r2SCAN meta-GGA run on trigonal ZrHf5C3N3 [P3m1, No. 156], neutral H(i), 36-atom cell, μ_i = μ_i(pure element) finished: defect formation energy = 1.27 eV
HSE06+D3 run on orthorhombic Zr4N4At3I [Fmm2, No. 42] finished: cell volume per atom = 25.3 Å^3/atom
PET-MAD-S 1.6+D3(BJ) (machine-learned potential) run on trigonal SnPbK2As2 [P3m1, No. 156], (11-20) surface, film thickness 4.2 Å finished: E_surf = 0.49 J m-2
HSE06 hybrid DFT run on monoclinic Sn3V2Te10 [C2/m, No. 12] finished: net spin moment = 0.18 μB/atom
HSE06 hybrid DFT run on rhombohedral Cs3TeO3F3 [R3, No. 146], Cl(F), 1 out of 9 finished: cell parameter a = 6.757 Å, c-axis length = 17.62 Å, mean distance between the dopant and the closest atom = 2.690 Å, ΔV_atom/V_atom = 4.635 %
BEEF-vdW run on tetragonal Al5MoNbTi [P4/mmm, No. 123], neutral Al(Mo), 32 atoms/cell finished: density of states within about 0.4 eV of the Fermi energy = 0.535 states/eV per atom
PET-OMat-S (machine-learned potential) run on Cr3Si-type RhNb3, Li(Nb), 1 out of 24 finished: substitution energy E_sub = 1.42 eV
HSE12 run on Ge2SeTe, sheet (remark: doubtful) finished: electron affinity χ = 3.34 eV
SevenNet-0 (machine-learned potential) run on hexagonal YMg6Ca [P-6m2, No. 187], neutral V(Mg) (site 2 of 2), 48-atom cell, μ_i = μ_i(pure element) finished: defect formation energy = 0.72 eV
BLYP run on Ag3O4, (010) film, about 9 Å thick, with sulfur in place of the outermost oxygen finished: E_vac − E_F = 5.51 eV
MACE-MPA-0 (machine-learned potential) run on beta-TeO3, Ca(Te), 1 out of 8 finished: substitution energy E_sub = 2.08 eV
SOGGA run on hexagonal AlCsF4 [P-62m, No. 189], Hg(Al), 1 out of 6 finished: cell spin magnetic moment = 0.999 μ_B, maximum spin magnetic moment on a single atom = 0.308 μ_B
DFT (PBEsol) run on monoclinic Co4IrRu2Ti [C2/m, No. 12], Fe(Co) (site 1 of 3), 1 out of 16 finished: density of states within about 0.4 eV of the Fermi energy = 1.262 states/eV per atom, spin polarization P close to the Fermi level = -0.22 %, cell spin magnetic moment = 0.450 μ_B, maximum spin magnetic moment on a single atom = 1.473 μ_B
PBEsol+DMFT run on Mn2B [I4/mcm] finished: maximum long-time d-shell magnetic moment in the paramagnetic phase = 0.350 μ_B, maximum short-time (τ = 0) d-shell moment = 1.972 μ_B
r2SCAN meta-GGA run on tetragonal Sc5As4Se [I4/m, No. 87], neutral Sc(i), 30 atoms/cell finished: displacement d_max of the most displaced host atom = 0.435 Å
HSE06 hybrid DFT run on tetragonal Ru2LaSrGe2 [P4mm, No. 99], Ga(Ge) (site 1 of 2), 1 out of 8 finished: substitution energy E_sub = 0.45 eV
HSEsol run on tetragonal Pt2Fe [I4/mmm, No. 139], (110) surface, film thickness 9.6 Å finished: net spin moment = 1.39 μB/atom
HSEsol run on CaPdAuGa2, (100) film, about 8 Å thick (on the ordered crystal's own axes), with Cd for the outermost Au finished: theoretical VBM–CBM gap = 0.00 eV
DFT (PBEsol) run on L21 GaMnCo2, Sn(Ga), 1 out of 8 finished: density of states within about 0.4 eV of the Fermi energy = 0.669 states/eV per atom, spin polarization P close to the Fermi level = 57.27 %, cell spin magnetic moment = 33.56 μ_B, maximum spin magnetic moment on a single atom = 2.736 μ_B
DFT (PBEsol) run on tetragonal Ir2MnMo [P4/mmm, No. 123] finished: cell parameter a = 3.795 Å, c-axis length = 3.769 Å
r2SCAN+SOC run on hexagonal AuLaGe [P-6m2, No. 187], (11-20) surface, film thickness 8.8 Å (remark: doubtful: it includes the strain energy of another functional's geometry) finished: E_surf = 1.22 J m-2
r2SCAN meta-GGA run on monoclinic Cs2SiH2F4 [C2/m, No. 12] finished: cell volume per atom = 17.2 Å^3/atom
HISS run on orthorhombic Al3W [Pmm2, No. 25], neutral W(Al) (site 2 of 3), 32 atoms/cell finished: density of states within about 0.4 eV of the Fermi energy = 0.264 states/eV per atom
DFT (PBEsol) run on ZnNi4O5, (001) film, roughly 7 Å in thickness, corresponding to a {110} face of the cubic parent (remark: not the ground state) finished: cell parameter a = 2.934 Å, unit-cell parameter b = 4.182 Å, mean nearest-neighbour (NN) spacing = 1.986 Å, distance between the outermost atomic planes = 5.712 Å
r2SCAN meta-GGA run on tetragonal Al3Cr [I4/mmm, No. 139], W(Cr), 1 out of 8 finished: density of states within about 0.4 eV of the Fermi energy = 0.289 states/eV per atom, spin polarization P close to the Fermi level = -12.44 %, cell spin magnetic moment = 1.142 μ_B, maximum spin magnetic moment on a single atom = 2.980 μ_B
DFT (PBEsol) run on orthorhombic Fe2NbTaB2 [Amm2, No. 38] finished: density of states within about 0.4 eV of the Fermi energy = 0.418 states/eV per atom, spin polarization P close to the Fermi level = -9.48 %, maximum spin magnetic moment on a single atom = 2.135 μ_B
mBEEF run on Ta4N5 [I4/m], Ca substituting for Ta, 6.25% Ca finished: density of states within about 0.4 eV of the Fermi energy = 0.194 states/eV per atom
PET-MAD-S 1.6 (machine-learned potential) run on BaSr3Po4 [Pm-3m] finished: K_0 = 33 GPa
PET-OMat-S (machine-learned potential) run on monoclinic Si2GeC3 [Cm, No. 8] finished: enthalpy of mixing ΔH_mix from the P63mc end members SiC and GeC = 6.538 meV/atom
BLYP run on tetragonal Mg4Sr [I4/m, No. 87] finished: density of states within about 0.2 eV of the Fermi energy = 0.517 states/eV per atom
HSE06 hybrid DFT run on tetragonal NiFeHfSi2 [I-4m2, No. 119] finished: density of states within about 0.4 eV of the Fermi energy = 0.305 states/eV per atom
r2SCAN meta-GGA run on tetragonal Nb2Ti2SrO6 [P4/mmm, No. 123], neutral V(Nb), 33-atom cell, μ_i = μ_i(pure element) finished: defect formation energy = 2.04 eV